gas-phase dissociative electron attachment e⁻ + ScCl2(NMe2) → ScCl(NMe2) + Cl⁻ by PBE0-D3(BJ)//ωB97X-D3(BJ) (remark: not checked against measurements) => thermodynamic threshold energy at 0 K 1.80 eV
[M − Me-amd]⁺ EI channel of gas-phase Ge(OH)(Me-amd), e⁻ + Ge(OH)(Me-amd) → Ge(OH)⁺ + Me-amd + 2 e⁻, Me-amd: N,N'-dimethylacetamidinato by CCSD(T)//ωB97X-D3(BJ) (remark: not checked against measurements) => thermodynamic threshold energy at 0 K 10.59 eV
gas-phase dissociative ionization e⁻ + GeMe3(NMe2) → GeMe3 + NMe2⁺ (rearranged) + 2 e⁻ by PBE0-D3(BJ)//ωB97X-D3(BJ) (remark: not checked against measurements) => thermodynamic threshold energy at 0 K 8.97 eV
Cr(CO)₃(N₂)⁻ formation through loss of neutral CO in DEA to gaseous Cr(CO)₄(N₂) by ωB97M-V//ωB97X-D3(BJ) (remark: not checked against measurements; the double hybrid and the other functionals disagree) => thermodynamic threshold energy at 0 K 0.16 eV
gas-phase dissociative ionization e⁻ + Pt(CO)₂(thf) → Pt(CO)₂ + THF⁺ + 2 e⁻, thf: tetrahydrofuran by r2SCAN-D4//ωB97X-D3(BJ) (remark: not checked against measurements) => thermodynamic threshold energy at 0 K 9.36 eV
the gas-phase dissociative ionization e⁻ + Ni(allyl)(hfac) → Ni(allyl)⁺ + hfac + 2 e⁻, hfac: hexafluoroacetylacetonato by ωB97M-V//ωB97X-D3(BJ) (remark: not checked against measurements) => thermodynamic threshold energy at 0 K 11.56 eV
gas-phase dissociative electron attachment e⁻ + PCl2(hmds) → PCl(hmds) + Cl⁻, hmds: bis(trimethylsilyl)amido by ωB97M-V//ωB97X-D3(BJ) (remark: not checked against measurements) => thermodynamic threshold energy at 0 K -0.14 eV
gas-phase dissociative electron attachment e⁻ + MnCp(CO)2(N2) → Mn(CO)2(N2)⁻ + Cp by ωB97M-V//ωB97X-D3(BJ) (remark: not checked against measurements; the double hybrid and the other functionals disagree; a ground state's spin is unsure; spin-contaminated) => thermodynamic threshold energy at 0 K 3.36 eV
gas-phase dissociative ionization e⁻ + Y(OH)(OEt)2 → Y(OH)(OEt)⁺ + OEt + 2 e⁻ by r2SCAN-D4//ωB97X-D3(BJ) (remark: not checked against measurements; a structure keeps a stray imaginary mode) => thermodynamic threshold energy at 0 K 9.94 eV
the gas-phase dissociative electron attachment e⁻ + SbH2(OtBu) → SbH(OtBu)⁻ + H by r2SCAN-D4//ωB97X-D3(BJ) (remark: not checked against measurements) => thermodynamic threshold energy at 0 K 1.44 eV
gas-phase dissociative ionization e⁻ + Co(CO)2(NO)(thf) → Co(CO)2(thf) + NO⁺ + 2 e⁻, thf: tetrahydrofuran by r2SCAN-D4//ωB97X-D3(BJ) (remark: not checked against measurements) => thermodynamic threshold energy at 0 K 12.00 eV
gas-phase dissociative electron attachment e⁻ + YEt2(OH) → YEt(OH) + C2H5⁻ by PBE0-D3(BJ)//ωB97X-D3(BJ) (remark: not checked against measurements) => thermodynamic threshold energy at 0 K 2.95 eV